Formula	Symmetry	Functional	Result
CrCdCs2Cl6	I4/mmm	r²SCAN+U+rVV10 shifted to the HSE06 gap	refractive index at long wavelengths 1.83; electronic permittivity 3.33; refractive index at 589 nm 1.92; birefringence at long wavelengths 0.086; birefringence at 589 nm 0.196; onset of direct absorption at 1 per μm 2.52 eV
RuInO4	P2_1/c	DFT-r2SCAN	mean electron mass 2.10 electron masses
HgAgTlF6	P4_2nm	DFT-r2SCAN	interband onset 3.31 eV; sunlight absorbed by an opaque piece 91 %; daylight through a 10 nm film 90 %; width of hyperbolic range 0.00 eV; mean interband ε2 from 800 to 2500 nm 0.64
GdBaCl5	C2/c	r²SCAN+rVV10	mean spins with what they induce (Gd) 7 μB
Mg2Pd2AgZn5	P4/mbm	DFT-r2SCAN	unscreened plasma energy of free electrons 5.78 eV; least unscreened plasma energy over polarisations 5.52 eV; lowest plasmon 11.63 eV; plasmonic quality −ε1/ε2 at 633 nm 1.7; sunlight absorbed by an opaque piece 20 %; daylight through a 10 nm film 30 %
FeCr4Nb5	P4/mmm	DFT-r2SCAN	bulk modulus 182 GPa
FrSbCl6	C2/c	r²SCAN+rVV10	energy of formation -1.38 eV per atom
Tl3NaCl6	P2_1/c	r²SCAN+rVV10	electrons per atom (filled shells, Tl 6s) 1.6; band centre from the valence band top (filled shells, Tl 6s) -3.21 eV; electrons per atom (filled shells, Tl 6p) 0.9; electrons per atom (filled shells, Cl 3p) 5.5; band centre from the valence band top (filled shells, Cl 3p) -1.63 eV